compound; symmetry; case; measured; method; remark; result
Cd2HgO3; Imm2; (010) surface, 16.2 Å film; -; HISS+SOC; -; IP 6.80 eV
PtPdAl; Pnma; neutral Al vacancy, 24-atom cell; -; HSE06; -; DOS within ~0.4 eV of EF 0.285 states/eV per atom
hexagonal palladium monotelluride(10-10); -; film 10.8 angstroms in thickness; -; PBEsol; -; DOS within ~0.2 eV of EF 0.471 states/eV per atom
Na2In2SiS6; Cc; point defect Se_{S} (site 1 of 6), 1/24 substitution; undoped Na2In2SiS6 (monoclinic, Cc): band gap 3.27 eV; HSE06; -; "calculated largest gap near EF 3.475 eV; calculated HOMO-LUMO gap 3.475 eV"
YZrAs(100); P4/nmm; film 10.2 angstroms in thickness; -; AM05; -; DOS within ~0.2 eV of EF 1.064 states/eV per atom
La2Mo2C3; C2/m; (010) surface, 3.4 Å film; -; PBEsol; -; surface energy σ 1.70 J m-2
TaSnPtS6; Cm; 2D sheet, 2 ML; -; r²SCAN+rVV10; -; energy of cleavage 0.33 J m-2
LiCaCoH6(110); F-43m; film 4.7 angstroms in thickness; -; PBEsol+DMFT; -; "maximum dynamically screened moment of a d shell in the paramagnetic state 0.025 μ_B; largest unscreened (instantaneous) d-shell local moment 1.182 μ_B"
K2LaReN4(100); I-4; film 15.2 angstroms in thickness; -; r2SCAN; -; surface energy σ 0.27 J m-2
InNH5OF4; P-1; point defect V_{H}^{×} (site 2 of 5), 24-atom supercell; -; mBJ; doubtful; calculated largest gap near EF 6.613 eV
ordered Mg0.5Zn0.5O(100); Pna2_1; film 14.1 angstroms in thickness; -; HSE06; -; EA 2.98 eV
SrAu5Zn; I-4m2; -; -; r²SCAN+SOC; doubtful: it includes the strain energy of another functional's geometry; formation energy from the elements -0.45 eV per atom
ordered Si0.5Sn0.375Ge0.125; P-43m; point defect Si_{Ge}^{×}, 32-atom supercell; -; r2SCAN; -; "average outward breathing displacement of the defect's nearest neighbours -0.045 angstrom; maximum host-atom displacement 0.045 angstrom"
mercury diiodide; I4_1/amd; -; HgI2 (phase not stated): electron mass 0.36 m_e (in the basal plane, polaron mass, at 5 K or lower, cyclotron resonance); HISS; -; electron effective mass 0.26 m_e
CaBiO3; R3; Na substituting for Ca (site 2 of 2), 12.5% Na; -; r2SCAN; -; "unit-cell edge length a 5.864 angstrom; lattice constant c 14.86 angstrom; avg. dopant–NN distance (6 neighbors) 2.382 angstrom; change in average atomic volume -0.418 %"
MnFe7; I4/mmm; -; -; PBEsol; -; bulk elastic modulus 233 GPa
Rb4CuSi2O7; P-1; neutral Rb interstitial, 28-atom cell; -; DD-RSH-CAM; -; "calculated HOMO-LUMO gap 5.449 eV; net spin magnetisation per cell 1 μ_B; max. atomic spin moment ms 0.832 μ_B"
Co2NiCuAl4; Amm2; point defect N_{i}^{×}, 32-atom supercell; -; PBEsol; -; DOS within ~0.4 eV of EF 0.492 states/eV per atom
double perovskite Ca2NiWO6(010); -; film 11.0 angstroms in thickness; -; PBEsol; -; EA 4.65 eV
ErCo2Si2; I4/mmm; -; -; PBEsol; -; formation energy from the elements -0.86 eV per atom
AgZn3GaS5; P1; point defect Tl_{Zn} (site 4 of 6), 1/12 substitution; -; r2SCAN; -; "unit-cell edge length a 6.381 angstrom; unit-cell edge length b 6.732 angstrom; lattice constant c 10.30 angstrom; avg. dopant–NN distance (4 neighbors) 2.713 angstrom; change in average atomic volume 2.484 %"
Ti5Ga2C3; R-3m; -; -; PBEsol; -; DOS within ~0.4 eV of EF 0.339 states/eV per atom
Zr3TiWSi3; P-6c2; point defect Si_{i}^{×}, 32-atom host supercell, chemical potentials taken from the elemental phases; -; OFR2; doubtful: it includes the strain energy of another functional's geometry; formation energy E_f 0.14 eV
RbLiPdF6(11-20); P312; film 5.2 angstroms in thickness; -; BEEF-vdW; -; IP 7.97 eV